DFT results

Formula, Symmetry, System, Theory, Remark, E_surf [J/m2]
Sr₅Ca₂, #15, "(001) surface plane, 5.3 Å thick layer", WC, doubtful: it includes the strain energy of another functional's geometry, 0.6
SrAu₃, #166, "(101̄0) surface plane, 12.1 Å thick layer", r²SCAN, -, 0.8
Hf₂ZrNbN₄, #119, "(100) surface plane, 9.0 Å thick layer", GGA-PBEsol, -, 1.7
ZrAg₅, #12, "(110) surface plane, 11.0 Å thick layer", r2SCAN+SOC, doubtful: it includes the strain energy of another functional's geometry, 1.4
TiV₄Pt₅, #123, "(110) surface plane, 7.6 Å thick layer", GGA-PBEsol, -, 2.9
Ba₄AgGe, #15, "(001) surface plane, 9.2 Å thick layer", rev-vdW-DF2, doubtful: it includes the strain energy of another functional's geometry, 0.5
BaMgF4, Cmc21, "(010) surface, 7.3 Å film", PET-MAD-S 1.6 (machine-learned potential), -, 0.4
Ti₅Te, #65, "(100) surface plane, 4.0 Å thick layer", GGA-PBEsol, -, 1.6